First-principles data

OH-terminated amorphous InGaZnO4 (6.9 OH nm⁻²), C atom (in C2H7InNO; bonded to 3 H and N; one of 2 alike) of the adsorbed product of the step O-In(NMe2)2* + H2O → O-In(NMe2)(OH)* + HNMe2 (earlier: In(NMe2)3 monomer binds at O-H and loses NMe2 as HNMe2), at a coverage of 0.86/nm² by r²SCAN on r²SCAN+rVV10 geometries (remark: one small patch, and a learned potential made the glass; the surface is metastable, as it has a lower form; the product may have lower forms) → Bader atomic charge q(C) in the electronic ground state 0.34 e, Bader atomic charge q(C) in the core-hole final state, hole charge counted -0.81 e, increase in the adsorbate's Bader electron population with the core hole (an overestimate of the charge transfer) 0.17, full span of initial-state C 1s XPS shifts within the set of like atoms (highest − lowest) 0.08 eV
hydrogen-passivated Si(100)-2×1 surface with a single H on every dimer atom, C atom (in C6H18N3Zr; bonded to 3 H and N; one of 6 alike) of the adsorbed product of the step Si-H* + Zr(NMe2)4 → Si-Zr(NMe2)3* + HNMe2, at a coverage of 0.85/nm² by r²SCAN on r²SCAN+rVV10 geometries (remark: the product may have lower forms) → Bader atomic charge q(C) in the electronic ground state 0.40 e, Bader atomic charge q(C) in the core-hole final state, hole charge counted -0.74 e, increase in the adsorbate's Bader electron population with the core hole (an overestimate of the charge transfer) 0.17, full span of initial-state C 1s XPS shifts within the set of like atoms (highest − lowest) 0.23 eV
Ru(0001) fully covered with fcc-site H, C atom (bonded to 3 H and C) of intact adsorbed BuNH2, at a coverage of 0.99/nm² by r²SCAN on r²SCAN+rVV10 geometries → Bader atomic charge q(C) in the electronic ground state 0.01 e
β-Si3N4(0001) with 6.0 NH2 and 6.0 NH per nm², C atom (in C5H5Mg; bonded to H, 2 C and Mg; one of 2 alike) of the adsorbed product of the step N-H* + MgCp2 → N-Mg(C5H5)* + CpH, coverage 0.67 per nm² by r²SCAN on r²SCAN+rVV10 geometries (remark: the product may have lower forms) → Bader atomic charge q(C) in the electronic ground state -0.23 e, Bader atomic charge q(C) in the core-hole final state, hole charge counted -1.32 e, increase in the adsorbate's Bader electron population with the core hole (an overestimate of the charge transfer) 0.10
gaseous triphenylbismuth (BiPh3), C atom (bonded to H and 2 C; the 3rd highest in binding energy of 3 such; one of 6 alike), isolated gas-phase molecule by r²SCAN on r²SCAN+rVV10 geometries → Bader atomic charge q(C) in the electronic ground state 0.09 e, Bader atomic charge q(C) in the core-hole final state, hole charge counted -1.24 e, full span of initial-state C 1s XPS shifts within the set of like atoms (highest − lowest) 0.11 eV
Si0.5Ge0.5(100)-2×1 with 1 ML of H (one on every dimer atom), C atom (in C3H9Si; bonded to 3 H and Si; one of 3 alike) of the adsorbed product of the step Si-H* + SiMe3(NMe2) → Si-SiMe3* + HNMe2, at a coverage of 0.82/nm² by r²SCAN on r²SCAN+rVV10 geometries (remark: one random arrangement of the alloy; the product may have lower forms) → Bader atomic charge q(C) in the electronic ground state -0.74 e, Bader atomic charge q(C) in the core-hole final state, hole charge counted -1.40 e, increase in the adsorbate's Bader electron population with the core hole (an overestimate of the charge transfer) 0.56, full span of initial-state C 1s XPS shifts within the set of like atoms (highest − lowest) 0.08 eV
clean Mo(110) surface, C atom (in C2H4; bonded to 2 H and C, and to 3 Mo of the surface) of the adsorbed product of the step Et* → CH2=CH2* + H* (earlier: Et is adsorbed alone), at a coverage of 0.89/nm² by r²SCAN on r²SCAN+rVV10 geometries (remark: the product may have lower forms) → Bader atomic charge q(C) in the electronic ground state -0.52 e, Bader atomic charge q(C) in the core-hole final state, hole charge counted -1.23 e, increase in the adsorbate's Bader electron population with the core hole (an overestimate of the charge transfer) 0.70
clean (110) surface of RuAl, C atom (in C8H10O2Ru; bonded to 3 H and C; one of 2 alike) of reacted tricarbonyl(2,3-dimethylbutadiene)ruthenium (split into C8H10O2Ru (on Al and Ru) and CO (on Ru)), at a coverage of 1.00/nm² by r²SCAN on r²SCAN+rVV10 geometries (remark: other products may be lower; a charge-transfer final state, so the main line may lie higher) → Bader atomic charge q(C) in the core-hole final state, hole charge counted -1.10 e, increase in the adsorbate's Bader electron population with the core hole (an overestimate of the charge transfer) 0.79
TiSi2(001) (Strukturbericht C54, clean surface), C atom (bonded to H and 2 C) of intact adsorbed pyrrole, at a coverage of 0.64/nm² by r²SCAN on r²SCAN+rVV10 geometries (remark: the thin slab distorts; the surface is metastable, as it has a lower form) → Bader atomic charge q(C) in the electronic ground state 0.08 e, Bader atomic charge q(C) in the core-hole final state, hole charge counted -1.25 e, increase in the adsorbate's Bader electron population with the core hole (an overestimate of the charge transfer) 0.68
bare m-HfO2(-111) surface, C atom (bonded to 2 H and 2 C; one of 2 alike) of intact adsorbed Ru(EtCp)2, at a coverage of 0.76/nm² by r²SCAN on r²SCAN+rVV10 geometries → Bader atomic charge q(C) in the electronic ground state 0.09 e, Bader atomic charge q(C) in the core-hole final state, hole charge counted -1.07 e, increase in the adsorbate's Bader electron population with the core hole (an overestimate of the charge transfer) 0.08, full span of initial-state C 1s XPS shifts within the set of like atoms (highest − lowest) 0.24 eV
SiC (P63mc), C on Si's site at the stacking fault (4,1) on (0001), 4H polytype, Zhdanov numbers counted towards the Si face, charge 0 by r²SCAN (VASP) → Bader charge of C at the site nearest the fault plane 0.1 e, d_min(C–C) at the site nearest the fault plane 1.681 Å, off-center displacement of C at the site closest to the fault plane 0.00 Å, QTAIM charge of C at a site remote from the fault 0.1 e, d_min(C–C) far from the fault 1.677 Å, off-site shift Δr(C) at a site remote from the fault 0.01 Å
gaseous diethyltellurium (TeEt2), C atom (bonded to 3 H and C; one of 2 alike), isolated gas-phase molecule by r²SCAN on r²SCAN+rVV10 geometries → Bader atomic charge q(C) in the electronic ground state 0.00 e, Bader atomic charge q(C) in the core-hole final state, hole charge counted -1.11 e